Crystal	Space group	Functional	Average volume per atom [Å³/atom]
monoclinic Ca<sub>4</sub>AuGa	C2/c	r²SCAN	30.9
monoclinic MnTaO<sub>4</sub>	P2/c	r2SCAN+U	11.0
tetragonal Pt<sub>7</sub>InGe<sub>2</sub>Bi<sub>2</sub>	I4/mmm	r²SCAN	20.0
tetragonal Tl<sub>4</sub>OF<sub>2</sub>	I-42m	r2SCAN+rVV10	22.5
YZn2Ga3	P-1	r²SCAN	18.5
Ba4TbSbO8	Cmmm	r²SCAN	17.2
monoclinic La<sub>6</sub>ZnAl<sub>3</sub>	P2<sub>1</sub>/m	r²SCAN	28.8
triclinic C<sub>14</sub>H<sub>20</sub>AuNS	P-1	r2SCAN+rVV10	9.2